oxygen interstitial (O_i) in amorphous In-Ga oxide with In:Ga = 1:2 (at a site where it rests at charge 0 as a peroxide ion, with O bonded to Ga at 1.90 Å, Ga at 1.97 Å, and O bonded to In at 2.15 Å, In at 2.26 Å) was studied in HSE06 (relaxed in HSE06) (remark: a learned potential made the glass; not checked against measurements, and a related check on crystals missed; the RPA puts such levels lower in energy; one site in one model), where its transition level below conduction band (0/-2) equals 1.29 eV.
Within HSE06 (relaxed in HSE06), an O vacancy in amorphous In-Ga-Zn oxide (In:Ga:Zn = 1:3:2) (168-atom sample no. 3) (remark: a learned potential made the glass; not checked against measurements; the RPA puts such levels lower in energy) is found to have a transition level below conduction band (+2/0, between each charge's most stable site) of 0.30 eV.
Within DD-PBE0, O_i in amorphous InGaZnO4 (at a site where it rests at charge 0 as a peroxide ion, with O bonded to Zn at 1.97 Å, Zn at 2.02 Å, In at 2.52 Å, and O bonded to Ga at 1.92 Å, In at 2.23 Å) (remark: a learned potential made the glass; not checked against measurements, and a related check on crystals missed; a single hole may be bound too weakly; one site in one model; a lower form of another sort isn't counted) is found to have a transition level below conduction band (0/-1) of 0.72 eV, a transition level below conduction band (-1/-2) of 1.70 eV, a transition level above valence band (0/-1) of 2.71 eV and a transition level above valence band (-1/-2) of 1.72 eV.
Within r2SCAN meta-GGA, an interstitial O2 molecule in amorphous In-Ga-Zn oxide (In:Ga:Zn = 2:3:1) (at a site beside a void where it rests at charge 0 as a triplet O2 molecule, with O bonded to In at 2.56 Å, and O bonded to no metal) (remark: a learned potential made the glass; not checked against measurements, and a related check on crystals missed; one site in one model) is found to have a transition level below conduction band (0/-2) of 0.43 eV, a transition level below conduction band (0/-1) of 0.33 eV and a transition level below conduction band (-1/-2) of 0.53 eV.
Within HSE06 hybrid DFT, amorphous indium zinc oxide (5:1 In:Zn) with one O replaced by F (O site originally coordinated by three In atoms at 2.04, 2.06 and 2.08 Å) (remark: a learned potential made the glass; not checked against measurements; one site in one model; the ion has left its site, so it's more like an interstitial near a neutral vacancy; in a larger cell the conduction band may take its electrons; a lower form of another sort isn't counted) is found to have a transition level below conduction band (+1/-1) of -0.76 eV.
N on O's site in amorphous In-Ga-Zn oxide (In:Ga:Zn = 3:1:2) (at an O site originally bonded to Ga at 1.95 Å, In at 2.08 Å, In at 2.19 Å, In at 2.27 Å) was studied in DD-PBE0 (remark: a learned potential made the glass; not checked against measurements, and a related check on crystals missed; a single hole may be bound too weakly; one site in one model), where its transition level below conduction band (+1/0) equals 0.46 eV, its transition level below conduction band (0/-1) equals 1.34 eV, its transition level above valence band (+1/0) equals 2.56 eV and its transition level above valence band (0/-1) equals 1.68 eV.
Within HSE06 (relaxed in HSE06), hydrogen interstitial (H_i) in amorphous Ga-Zn oxide with Ga:Zn = 1:1 (S3 (162-atom structural model)) (remark: a learned potential made the glass; not checked against measurements; the RPA puts such levels lower in energy) is found to have a transition level below conduction band (+1/-1, between each charge's most stable site, counting only the hydride at -1) of -0.03 eV and a transition level below conduction band (+1/-1, between each charge's most stable site) of -0.03 eV.
Within HSE06 hybrid DFT, self-trapped holes (a peroxide at charge +2) in amorphous In-Ga oxide (In:Ga = 1:5) (on atoms within a few Å of an O site at the top of the valence band, originally bonded to Ga at 1.77 Å, Ga at 1.79 Å) (remark: a learned potential made the glass; not checked against measurements, and a related check on crystals missed; a single hole may be bound too weakly; one site in one model) is found to have a transition level below conduction band (+2/+1) of 2.14 eV, a transition level below conduction band (+1/0) of 2.24 eV, a transition level above valence band (+2/+1) of 1.00 eV and a transition level above valence band (+1/0) of 0.91 eV.
Within DD-PBE0, one Cl atom replacing one O atom in amorphous In-Ga-Zn oxide (In:Ga:Zn atomic ratio 1:1:2) (nearest neighbors of the original O atom: In (2.04 Å), Zn (2.07 Å), Zn (2.10 Å), In (2.17 Å)) (remark: a learned potential made the glass; not checked against measurements; one site in one model; includes a lasting rearrangement of the glass) is found to have a transition level below conduction band (+1/-1) of 0.01 eV.
Within HISS, amorphous indium gallium oxide (2:1 In:Ga) with one O replaced by N (nearest neighbors of the original O atom: Ga (1.85 Å), In (2.17 Å), In (2.18 Å), Ga (2.23 Å)) (remark: a learned potential made the glass; not checked against measurements, and a related check on crystals missed; a single hole may be bound too weakly; one site in one model) is found to have a transition level below conduction band (+1/0) of 1.09 eV, a transition level below conduction band (0/-1) of 1.02 eV, a transition level above valence band (+1/0) of 2.20 eV and a transition level above valence band (0/-1) of 2.28 eV.
a single K atom adsorbed on a suspended h-BN monolayer was studied in r2SCAN+rVV10+SOC (remark: the conduction band edge is a weakly bound state; such values missed their lab check), where its transition level below conduction band (+1/0) equals 2.39 eV.
Within HSE06 (relaxed in HSE06), interstitial H in a non-crystalline In-Ga-Zn mixed oxide (In:Ga:Zn = 10:1:1 by moles of metal) (averaged across sites) (remark: a learned potential made the glass; not checked against measurements; the RPA puts such levels lower in energy; some of its traps are shallow in r2SCAN, and may ionise in a larger cell) is found to have a transition level below conduction band (+1/-1, after any downhill hop at each charge) of -1.09 eV.
amorphous indium zinc oxide (2:1 In:Zn) with one O replaced by N (O site originally coordinated by Zn (1.90 Å) and two In (2.05 and 2.08 Å)) was studied in r2SCAN meta-GGA (remark: a learned potential made the glass; not checked against measurements, and a related check on crystals missed; the RPA puts such levels lower in energy; one site in one model; includes a lasting rearrangement of the glass), where its transition level below conduction band (+1/-1) equals 0.27 eV.
amorphous indium gallium oxide (1:1 In:Ga) with one O replaced by Cl (averaged across sites) was studied in HSE06 (relaxed in HSE06) (remark: a learned potential made the glass; not checked against measurements; some of its traps are shallow in r2SCAN, and may ionise in a larger cell), where its transition level below conduction band (+1/-1) equals -0.71 eV.
Within HSE06 hybrid DFT, interstitial H in a non-crystalline In-Ga-Zn mixed oxide (In:Ga:Zn = 2:1:2 by moles of metal) (S7 (161-atom structural model)) (remark: a learned potential made the glass; not checked against measurements; the RPA puts such levels lower in energy) is found to have a transition level below conduction band (+1/-1, between each charge's most stable site, counting only the hydride at -1) of -1.08 eV and a transition level below conduction band (+1/-1, between each charge's most stable site) of -0.57 eV.
oxygen vacancy in amorphous In–Zn–O (In:Zn = 1:3) (S6 (153-atom structural model)) was studied in HISS (remark: a learned potential made the glass; not checked against measurements), where its transition level below conduction band (+2/0, between each charge's most stable site) equals -0.19 eV.